First-principles data

Zr2TiAu in P42/mmc by r2SCAN => density of states at the Fermi level with spin-orbit coupling 0.76 per eV per atom
Fe6RhPt5 in Immm by r2SCAN => density of states at the Fermi level with spin-orbit coupling 0.72 per eV per atom, atomization energy per atom with SOC 5.18 eV atom⁻¹
BaAg2Sn2 in I4/mmm by r2SCAN => density of states at the Fermi level with spin-orbit coupling 0.35 per eV per atom
FeNi6Pt5 in Immm by r2SCAN => density of states at the Fermi level with spin-orbit coupling 1.08 per eV per atom, atomization energy per atom with SOC 4.95 eV atom⁻¹
Pt3SnBi2 in Cmcm by r2SCAN => density of states at the Fermi level with spin-orbit coupling 0.41 per eV per atom
Pd3PtGe2 in Ibam by r2SCAN => density of states at the Fermi level with spin-orbit coupling 0.19 per eV per atom
WPd12Zn3 in P4/mmm by r2SCAN => density of states at the Fermi level with spin-orbit coupling 0.66 per eV per atom
La2SnSe5 in Pbam by r2SCAN+rVV10 => density of states at the Fermi level with spin-orbit coupling 0.04 per eV per atom
LiAc2PtO6 in P2_1/c by r2SCAN => density of states at the Fermi level with spin-orbit coupling 0.52 per eV per atom
Mg4NiBi2 in I4/mcm by r2SCAN => density of states at the Fermi level with spin-orbit coupling 0.38 per eV per atom
IrCu5 in C2/m by r2SCAN => density of states at the Fermi level with spin-orbit coupling 0.54 per eV per atom, atomization energy per atom with SOC 4.26 eV atom⁻¹
CuAu3Al2 in C2/m by r2SCAN => density of states at the Fermi level with spin-orbit coupling 0.28 per eV per atom